r²SCAN predicts that ordered LiGaS0.5Te1.5 [C2] has a mean distance between the gallium site and the 4 closest atoms of 2.546 angstrom.

HSE06 predicts that AgGaGeS4 [I-4] (remark: doubtful: two programs disagree under PBEsol) has a mean distance between the gallium site and the 4 closest atoms of 2.294 angstrom.

r²SCAN gives ordered In0.5Ga0.5P0.25Sb0.25As0.5 [Pm] a mean distance between the gallium site and the 4 closest atoms of 2.513 angstrom.

r²SCAN gives CuHg2GaS4 [I-4] (remark: doubtful: two programs disagree under PBEsol) a mean distance between the gallium site and the 4 closest atoms of 2.298 angstrom.

r²SCAN predicts that AgCuGa2S2Te2 [C2] has a mean distance between the gallium site and the 4 closest atoms of 2.472 angstrom.

PBEsol predicts that ordered Sc0.5Ga0.5N [Pmc2_1] (remark: doubtful) has a mean distance between the gallium site and the 4 closest atoms of 1.968 angstrom.

r2SCAN+D3(BJ) predicts that ordered GaSe0.5S0.5 [Cm] has a mean distance between the gallium site and the 4 closest atoms of 2.419 angstrom.